Calculated properties

| Compound | Symmetry | Theory | Modulus of elasticity in shear [GPa] | Young's modulus of elasticity [GPa] | Lateral contraction ratio ν | Calculated density [g/cm^3] | B [GPa] | A$_U$ |
|---|---|---|---|---|---|---|---|---|
| Y$_4$InN$_3$ | P6$_3$/mmc | r2SCAN | 79.4 | 194 | 0.22 | 5.95 | 118 | 0.04 |